Calculated properties

## Sr11Ru4O24 [I41/a]
HSE06 results
calculated direct band gap: 1.28 eV

## BaAsS3 [P21/c]
HSE06 results
calculated direct band gap: 3.35 eV
calculated Eg^SOC: 3.26 eV

## BiCrGeO₆ [No. 102]
r2SCAN+U results
calculated direct band gap: 0.81 eV
calculated Eg^SOC: 0.66 eV

## Ge [I4/mmm]
HSE06 results
calculated direct band gap: 0.65 eV
calculated Eg^SOC: 0.09 eV
calculated lowest direct bandgap including spin-orbit interaction: 0.54 eV

## Hf₃Pt₄Bi₂Sb₂ [No. 121]
HSE06 results
calculated direct band gap: 1.34 eV
calculated Eg^SOC: 0.69 eV
calculated lowest direct bandgap including spin-orbit interaction: 1.23 eV

## LiMo₂O₃(PO₄)₂ [No. 11]
HSE06 results
calculated direct band gap: 1.77 eV

## FeIn2Se4 [I-4]
r2SCAN+rVV10 results
calculated direct band gap: 0.77 eV

## K₂ZnO₂ [No. 72]
GW (G0W0@r2SCAN) results
calculated direct band gap: 4.49 eV
VBM quasiparticle weight Z: 0.76
quasi-particle pole strength at the conduction band bottom: 0.84
calculated Eg^SOC: 4.49 eV
calculated lowest direct bandgap including spin-orbit interaction: 4.49 eV

## RbNaTa₂O₆ [No. 123]
HSE06 results
calculated direct band gap: 3.78 eV
calculated Eg^SOC: 3.47 eV
calculated lowest direct bandgap including spin-orbit interaction: 3.78 eV

## InNb2F11 [Ibam]
HSE06 results
calculated direct band gap: 3.28 eV
calculated Eg^SOC: 3.25 eV

## Li₄AgCl₅ [No. 156]
HSE06 results
calculated direct band gap: 3.66 eV
calculated Eg^SOC: 3.62 eV

## Li₂UV₂Se₆ [No. 12]
HSE06 results
calculated direct band gap: 1.52 eV

## armstrongite (CaZrSi₆O₁₅·2H₂O)
HSE06 results
calculated direct band gap: 6.79 eV
calculated Eg^SOC: 6.75 eV

## RbTlSiS3 [C2/m]
HSE06 results
calculated direct band gap: 3.49 eV
calculated Eg^SOC: 3.06 eV
calculated lowest direct bandgap including spin-orbit interaction: 3.31 eV

## LiTlPb₂Cl₆ [No. 146]
r2SCAN+rVV10 results
calculated direct band gap: 3.63 eV
calculated Eg^SOC: 2.71 eV

## PbFCl-type samarium oxide chloride
GW (G0W0@r2SCAN) results
remark: 4f levels left out
calculated direct band gap: 7.02 eV
VBM quasiparticle weight Z: 0.78
quasi-particle pole strength at the conduction band bottom: 0.85